Simulation summary

EuAu2F8 in I422
functional: r2SCAN
magnetic moment per atom: 0.64 Bohr magnetons per atom

MgZn3Te4 in P-4m2
functional: r2SCAN
mass density: 5.09 g/cm³
energy above the convex hull of competing phases: 12 meV atom⁻¹
cohesive energy: 2.58 eV/atom

TlScSe₂ in R3̄m, No. 166
functional: HSE06
computed E_g (direct): 1.95 eV

Zr₃O in Cmc2₁, No. 36
functional: r2SCAN
mass density: 6.68 g/cm³
energy above the convex hull of competing phases: 47 meV atom⁻¹
cohesive energy: 6.45 eV/atom
DOS at E_F: 0.52 per eV per atom

YOs₄B₄ in P4₂/nmc, No. 137
functional: PBE
formation energy per atom: -0.28 eV/atom

AsCl₂F in P1̄, No. 2
functional: r2SCAN+rVV10
formation energy per atom: -1.34 eV/atom

Sr₄ZnOS₄ in R3̄m, No. 166, no spin
functional: r2SCAN
formation energy per atom: -2.18 eV/atom

CsTl₄Sr₂I₉ in Cm, No. 8
functional: HSE06
computed E_g (direct): 3.21 eV

Ba₃Ho₄O₉ in R3, No. 146
functional: PBEsol
remark: 4f levels left out
computed E_gap: 3.65 eV

Cu₂ZnO₃ in F222, No. 22, double counting: following, kelvin: 600
functional: PBEsol+DMFT at 600 K with no U on the anions, paramagnetic
paramagnetic DMFT band gap: 0.0 eV
m*/m_band (DMFT): 1.1
γ per formula unit (DMFT): 3.6 mJ/(mol K²)
DMFT long-time local moment along one axis in the paramagnetic state, maximum over sites: 0.1 Bohr magnetons
highest DMFT-calculated instantaneous local moment along the quantization axis: 0.60 Bohr magnetons

KPbNbTcO6 in P4/nmm
functional: r2SCAN
magnetic moment per atom: 0.00 Bohr magnetons per atom

NbSn13 in P4/m
functional: PBEsol
V/N: 26.9 Å³ per atom